Simulation summary

DFT-PBEsol gives rhombohedral Al1 Bi1 O3 (space group R3m) (at 7.5 GPa) a lattice constant a of 5.276 Å, a lattice constant c of 6.567 Å, a density of 8.934 g/cm³, a mean distance to the nearest neighbour of 1.933 Å, a shortest distance from Bi to its first shell of neighbours of 2.298 Å and a longest distance from Bi to its first shell of neighbours of 2.298 Å. When Al1 Bi1 O3 (perovskite, R3c) at ambient pressure is measured, the density is 8.201 g/cm³ (from unit-cell volume).
DFT (LDA) predicts that hexagonal Mo1 O4 W1 (space group P-6m2) (+0.5% uniaxial strain along [1-100]) has a lowest optical phonon at the zone centre (negative if imaginary) of 28.66 cm⁻¹.
PBE+D3(BJ) gives WSSe (space group P-6m2) a volume of 18.5 Å³ per atom.
DFT-PBEsol gives InGaN2 (space group P3m1) (-0.5% uniaxial strain along [11-20]) (remark: without LO-TO splitting) a top optical phonon of 647 cm⁻¹.
DFT-r2SCAN gives RbNiCl3 (space group P63/mmc) (-2.25% biaxial strain in the (0001) plane, other dimensions held) a lowest optical phonon at the zone centre (negative if imaginary) of 48.39 cm⁻¹.
DFT-r2SCAN predicts that LiBTe2 (space group R3m) has a theoretical band gap of 0.00 eV.
rVV10 predicts that hexagonal Ga2 Se1 Te1 (space group P-6m2) (at 3 GPa) has a lowest optical phonon at the zone centre (negative if imaginary) of 30.06 cm⁻¹.
DFT-PBE gives D022 VNi<sub>3</sub> a density of states within about 0.2 eV of the Fermi level of 0.699 states/eV per atom, a mean Fermi velocity of 2.631 10⁵ m/s, a Drude plasma energy (mean over directions) of 3.744 eV, a Drude plasma energy (in the basal plane) of 3.801 eV, a Drude plasma energy (along c) of 3.628 eV and a resistivity times mean free path, ρλ (mean over directions) of 12.05 10⁻¹⁶ Ω m².
DFT-r2SCAN predicts that SnGe2Te3 (space group P3m1) has an energy of formation of -0.10 eV per atom.
PET-OMAD-S (machine-learned potential) predicts that tetragonal Ga1 In2 P1 Sb2 (space group I-4m2) (-2% uniaxial strain along [001]) has a lowest optical phonon at the zone centre (negative if imaginary) of 45.09 cm⁻¹.
DFT-PBEsol predicts that orthorhombic Au1 Bi1 Nb2 O6 (space group Pmm2) (-1.5% biaxial strain in the (100) plane) has a volume of 12.7 Å³ per atom.
DFT (LDA) predicts that monoclinic Hf1 N4 Nb1 Ti2 (space group P2/m) has a density of states within about 0.2 eV of the Fermi level of 0.434 states/eV per atom.
r²SCAN+rVV10 predicts that trigonal Mo1 S1 Se3 V1 (space group P3m1) (on the lattice of WMoSe3S) has a net moment of 0.16 μB per atom.
PBE+D3 predicts that rhombohedral Ga2 In2 P1 Sb3 (space group R3m) (+2% biaxial strain in the (0001) plane) has a volume of 31.3 Å³ per atom.
MACE-MPA-0 (machine-learned potential) predicts that Co3Ni4Al4 (space group P3m1) has a volume of 12.1 Å³ per atom.
SCAN gives tetragonal Al1 In1 Sb2 (space group P-4m2) (-0.75% uniaxial strain along [001]) a theoretical band gap of 0.87 eV.